formula; space group; system; theory; remark; result
pentatungsten trisilicide (W5Si3); I4/mcm, no. 140; Si vacancy (V_Si); PBEsol + transition-state theory with r²SCAN vibrations; "the same calculation in r2SCAN missed its lab check on diffusion in compounds; a lower path may exist"; log10 of the defect diffusivity in the basal plane in cm²/s at 300 °C -49.6
polar dissociation of an isolated Sn(OH)4 molecule to Sn(OH)3⁺ and OH⁻ by electron impact; -; -; B2GP-PLYP-D3(BJ)//ωB97X-D3(BJ); not checked against measurements; reaction threshold energy from thermochemistry at 0 K 10.05 eV
amorphous InGaZnO4; -; "In atom (bonded to 6 O; 3.20 Å from the defect) at interstitial H (charge -1; as H on metal; nearest metals Ga at 1.6 Å, Zn at 2.9 Å, Ga at 3.2 Å, In at 3.2 Å and Ga at 3.3 Å)"; HSE06 on r²SCAN geometries; "such values missed their lab check, which had only other elements; a learned potential made the glass; usually not the lowest form at this charge"; ¹¹⁵In NQCC (C_Q) 427 MHz
the reaction 2 TaBr5(g) + 11 Al(CH3)3(g) → Ta2Al(s) + 10 Al(CH3)2Br(g) + 13 CH3(g); -; -; r²SCAN+rVV10//rev-vdW-DF2; this method missed its lab check, putting depositions too far uphill; "electronic reaction energy ΔEr 16.15 eV; Gibbs free energy change at 200 °C for gaseous reactants and products each at 1 bar 8.24 eV; Gibbs free energy change at 300 °C for gaseous reactants and products each at 1 bar 6.81 eV; Gibbs free energy change at 400 °C for gaseous reactants and products each at 1 bar 5.40 eV"
adsorbate-free Pt(111); -; "C atom (in CO; bonded to O, and to 3 Pt of the surface) of the adsorbed product of the step Ru(dmbd)(CO)3 → Ru(dmbd)(CO)2* + CO* (dmbd = 2,3-dimethylbutadiene), at a coverage of 0.94/nm²"; r²SCAN ΔSCF on r²SCAN+rVV10 geometries; "not checked against measurements; the program warned about the relaxation's electronic state; the product may have lower forms"; "C 1s core-level shift (work function of the adsorbate-free surface added) with respect to C bound to O and Ru in gaseous Ru(dmbd)(CO)3 -1.45 eV; initial-state part of the C 1s shift (relative to C bonded to O and Ru in gaseous Ru(dmbd)(CO)3, after adding the adsorbate-free surface's work function) 1.31 eV; final-state (screening) part of the C 1s shift (relative to C bonded to O and Ru in gaseous Ru(dmbd)(CO)3, after adding the adsorbate-free surface's work function) -2.76 eV"
rhodium aluminide (RhAl); Pm-3m, no. 221; randomly distributed substitutional Ru on Rh sites, 11.8 defects per 100 lattice sites, i.e. 24% of the Rh sublattice; GGA-PBEsol; -; Fermi-level DOS per atom 0.17 states/(eV atom)
amorphous SiO2 with 4.1 OH per nm²; -; "C atom (in a molecule with no bond to the surface; bonded to 3 C) of intact adsorbed benzaldehyde, coverage 0.69 per nm²"; r²SCAN+rVV10; "one small patch, and a learned potential made the glass; the surface is metastable, as it has a lower form; at best metastable, as a reacted form is lower"; "shortest C–C bond length 1.40 angstrom; largest bonded C–C distance 1.44 angstrom; height above the topmost non-hydrogen atom of the adsorbate-free surface -0.4 angstrom"
gas-phase ion-pair formation e⁻ + nPrCOOH → CH3CH2CH2CO2⁺ (as loosely held pieces) + H⁻ + e⁻; -; parent molecule: butyric acid; r²SCAN-D4//ωB97X-D3(BJ); not checked against measurements; reaction threshold energy from thermochemistry at 0 K 10.06 eV
bare Ru(0001); -; "reaction Hf(MeCp)2Me(OMe) → Hf(MeCp)2(OMe)* + Me* (Hf(MeCp)2Me(OMe) = methoxo(methyl)bis(methylcyclopentadienyl)hafnium) at a full inhibitor layer of butanethiol (bound by BuSH → C4H9S* + ½ H2; 5.7 per nm²), 1.57 nm² cell"; optB88-vdW//r²SCAN+rVV10; "not checked against measurements; a surface atom is drawn up, over an unknown barrier; from a constrained structure, not a true saddle; the inhibitors move aside, over an unknown barrier"; "ETS − E(separated reactants) 5.63 eV; activation energy Ea referenced to the adsorbed state 6.46 eV; change in transition-state energy due to the inhibitor (inhibited − uninhibited, most favorable site on each) 6.94 eV"
rhodium metal (Rh); Fm-3m, no. 225; freestanding 1.75-nm-thick (110)-oriented thin film, 13 monolayers; PBEsol on rescaled r²SCAN geometries; functionals differ widely on its moments; maximum atomic magnetic moment 0.00 Bohr magnetons
gaseous bis(cyclopentadienyl)magnesium (MgCp2); -; "C atom (bonded to H, 2 C and Mg; one of 10 alike), gas phase, single molecule"; PBEsol ΔSCF on r²SCAN+rVV10 geometries; its lab check passed, but lacked some of these elements; "C 1s binding energy (referenced to the vacuum level, calibrated to one measured line) 290.08 eV; ΔEB(C 1s) relative to C bound to 4 H in CH4(g) -0.76 eV"
amorphous Ta2O5 with 4.7×10¹⁴ OH/cm²; -; reaction MoOCl4 → MoOCl3* + Cl* (with one of the surface's O pulled off it and onto the Mo), at a gas pressure of 10 Pa, in a 1.27 nm² simulation cell; transition-state theory on rev-vdW-DF2//r²SCAN+rVV10; "this method missed its lab check on sticking probabilities; a lower path may exist; includes a surface proton's move; one patch of a glass that a learned potential made; other bonds change too; the product can fall back, so it assumes a further step that takes 1 s; the slab has a lower form; with estimated vibrations"; "log10 of the net rate per site in s⁻¹ at 150 °C, ignoring competing reactions 1.5; log10 of the net rate per site in s⁻¹ at 250 °C, ignoring competing reactions 0.5; log10 of the net rate per site in s⁻¹ at 350 °C, ignoring competing reactions -1.7; log10 of the net rate per site in s⁻¹ at 450 °C, ignoring competing reactions -3.5"
C-type yttria; -; Si–Al defect pair (Si_Y–Al_Y), charge -1, C1 symmetry, local vibrational mode: the 4th highest of 5 found about its light atoms, mostly of atoms other than the defect's Si and Al; r²SCAN; "the structure may be metastable in r2SCAN; may lie within the host's longitudinal optical band"; "mode kinetic energy fraction on the top contributor of 3 nearby O atoms 0.22; fractional contribution to the kinetic energy of the mode from one oxygen atom located 1.84 Å from the defect aluminum 0.13; fractional contribution of the defect's aluminum atom to the kinetic energy of the mode 0.09; fractional contribution of a nearby oxygen atom to the kinetic energy of the mode (2nd highest of 3 such contributions) 0.07; fractional contribution of a nearby oxygen atom to the kinetic energy of the mode (3rd highest of 3 such contributions) 0.05; fractional contribution to the kinetic energy of the mode from one oxygen atom located 1.79 Å from the defect aluminum 0.05"
wurtzite AlN alloyed with Dy at 33.3% of the cation sites; -; cell relaxed to zero stress, single Al32Dy16N48 SQS, lowest-energy polarization inversion path found with no imposed uniformity, 48 f.u.; r²SCAN+rVV10; 4f levels left out; "volume per cation site (TS) 25.61 Å³; c/a ratio at the saddle point 1.600; calculated E_gap (at the transition state) 2.91 eV"
gas-phase reaction Ir(C5Me5)(CO)2 → Ir(CO)2 + C5Me5; -; -; PBE0-D3(BJ); "not checked against measurements; spin-orbit coupling is treated only roughly"; "BDE_298 385.7 kJ mol⁻¹; entropy of reaction, ΔS_rxn (T = 298 K, P = 1 bar) 208 J/(mol K)"
gas-phase reaction SiCl2(CH3)2 → SiCl2(CH2)(CH3) + H; -; -; RPBE//PBE0-D3(BJ); not checked against measurements; heat of reaction, ΔH, at 298 K 402.9 kJ mol⁻¹
YMgZn; P-62m, no. 189; r2SCAN-optimized geometry; r²SCAN + spin-orbit coupling + Boltzmann transport with a constant mean free path; not checked against measurements; "orbital MR (B ⊥ I, Bλ = 100 T nm, three-axis average) 2.7 %; orbital MR (B ⊥ I, Bλ = 1000 T nm, three-axis average) 59 %; orbital contribution to the longitudinal magnetoresistance at Bλ = 100 T nm, averaged over x, y and z 1.3 %; orbital contribution to the longitudinal magnetoresistance at Bλ = 1000 T nm, averaged over x, y and z 26 %"
amorphous In-Ga-Zn oxide (In:Ga:Zn = 1:4:1); -; "Ga atom (neighbours O at 1.83, 1.86 and 1.96 Å; H at 2.20 Å; nearest metal Ga at 3.01 Å; 1.87 Å from the defect) with the most spin in its sphere at an O vacancy holding two H (charge +1; as H2; the missing O was bonded to 3 Ga; nearest metals Ga at 1.9 Å, Ga at 2.4 Å, Ga at 2.8 Å, Ga at 3.0 Å and Ga at 3.2 Å)"; HSE06 on r²SCAN geometries; "a learned potential made the glass; this form is never the stable one in HSE06"; "s-orbital spin population in the atom's PAW sphere 0.182 electrons; atomic p spin population (PAW sphere) 0.135 electrons; d spin density integrated over the atom's PAW sphere 0.003 electrons"
hydroxylated m-ZrO2(-111) with 4.5 bridging OH/nm²; -; full inhibitor layer of butylphosphonic acid (bound by BuPO3H2 + OH* → PC4H10O3* + H2O), in-plane cell area 1.33 nm², areal density of 4.5 molecules/nm²; r²SCAN+rVV10; this method missed its lab check on layers' densities and losses; "average ΔE of reaction per molecule -1.75 eV; reaction energy for re-adsorption of the most weakly bound molecule -1.68 eV"
gas-phase reaction TeMe(SiH3) → TeMe + SiH3; -; -; a collision-limit estimate on ωB97M-V//PBE0-D3(BJ); "not checked against measurements; spin-orbit coupling is treated only roughly"; "maximum possible log10 k∞ at 200 °C, k∞ in s⁻¹ -10.5; maximum possible log10 k∞ at 300 °C, k∞ in s⁻¹ -5.7; maximum possible log10 k∞ at 400 °C, k∞ in s⁻¹ -2.2"
in-plane N_Se + V_Se pair in a suspended 2H-WSe2 monolayer; -; -; rev-vdW-DF2; not checked against measurements; pair binding energy for neutral pair from neutral constituents (energy released on pairing) 0.04 eV
Cl_O defect in amorphous Ga2O3; -; O site, originally CN = 4 with r(O–Ga) = 1.86, 1.94, 2.05, 2.08 Å; HSE; "a learned potential made the glass; not checked against measurements; one site in one model; the ion has left its site, so it's more like an interstitial near a neutral vacancy; includes a lasting rearrangement of the glass; a lower form of another sort isn't counted"; charge-state transition level (-/+) under the CBM 0.06 eV
iPrOH adsorbed on AlN(0001), with NH2 on three in four of the top Al atoms and NH3 on the rest; -; coverage 1.00 per nm², intact; r²SCAN+rVV10; the slab has an unscreened polarization field; "smallest H-acceptor separation among adsorbate-donated O-H···N hydrogen bonds 1.89 angstrom; maximum adsorption-induced O–H bond length change 0.022 angstrom"
amorphous In-Ga-Zn oxide (In:Ga:Zn = 10:1:1); -; "O atom (of a hydroxyl; neighbours Ga at 1.99 Å (which has 5 O), In at 2.23 Å (4 O), In at 2.33 Å (6 O); H at 1.033 Å; 1.03 Å from the defect) at an O vacancy holding two H (charge +2; as one H on metal and a hydroxyl; the missing O was bonded to 3 In and 1 Zn; nearest metals In at 1.9 Å, In at 2.3 Å, Zn at 2.6 Å, In at 2.8 Å and In at 3.4 Å)"; HSE06 on r²SCAN geometries; "such values missed their lab check; a learned potential made the glass; the sign means little, as η is near 1"; "electric quadrupole coupling constant C_Q of the O-17 nucleus 2.42 MHz; asymmetry parameter of the nuclear quadrupole interaction 0.81"
cyclic adsorbate cyclo[CCH2CH2CHCHCH2CH2CH] on an Ir(111) slab; -; -; r²SCAN+rVV10//rev-vdW-DF2; the same calculation in rev-vdW-DF2 missed its lab check; E_form using CH4 gas and H2 gas as references 6.83 eV
As substituted for Si at the (211) twin boundary of C11b-type MoSi2; -; Γ = 1/0.85 atoms/nm²; GGA-PBEsol; not checked against measurements; energy change on moving the solute from a substitutional site in bulk MoSi2 to the most stable segregation site -0.50 eV
gaseous MoHF⁻; -; anion of: fluorohydridomolybdenum; ωB97M-V//ωB97X-D3(BJ); -; spin multiplicity of the ground state 6
Cl-covered Al(100) at a coverage of 12.6 Cl atoms/nm², starting from the clean surface; -; removal of one surface atom as AlCl(g), cell area 1.27 nm²; RPBE//r²SCAN+rVV10; "not checked against measurements; a rebuilt layer, which a real surface needn't reach; an upper bound"; energy cost of removal at the easiest site found, with any ligands abstracted from the surface 0.94 eV
reaction HI* → H* + I* on Si-terminated HfSi(210) (axes b < c < a); -; -; optB88-vdW//rev-vdW-DF2; "the same calculation in rev-vdW-DF2 missed its lab check; the saddle is mainly another motion than the bond's breaking"; "activation energy from the adsorbed reactant 0.12 eV; apparent activation energy relative to the gas-phase reactant -0.65 eV"
gas-phase reaction Co(acac)(C2H4)2 → Co(C2H4)2 + acac; -; acac: acetylacetonato; r²SCAN-D4//PBE0-D3(BJ); "not checked against measurements; a ground state's spin is unsure"; BDE_298 330.5 kJ mol⁻¹
amorphous HfO2 with 6.7×10¹⁴ OH/cm²; -; reaction OH* + MeSH → SMe* + H2O (MeSH = methanethiol), at a gas pressure of 10 Pa, in a 1.19 nm² simulation cell; transition-state theory on ωB97M-V//r²SCAN+rVV10; "r2SCAN+rVV10 missed its lab check on sticking probabilities; an unconfirmed saddle; one patch of a glass that a learned potential made; the saddle may be that of another motion; with estimated vibrations"; "Arrhenius activation energy at 250 °C, relative to the adsorbed state 0.56 eV; log10(k/s⁻¹) from the adsorbed state at 250 °C 8.1; log10 of the reactive sticking probability at 250 °C -2.5"
diamond cubic silicon; Fd-3m, no. 227; monovacancy (V_Si), net magnetization 1 μB (q = +1), 0 μB (q = 0); HSE; "the spin is unsure; may be wrong, to judge by measurements"; "ΔQ in the one-dimensional configuration coordinate diagram (+1/0) 5.78 amu^½ Å; maximum ionic displacement between the +1 and 0 charge states 0.44 angstrom"